Calculated properties

## trigonal In4Sb2S9 (#165)
r²SCAN results
enthalpy of formation: -0.54 eV/atom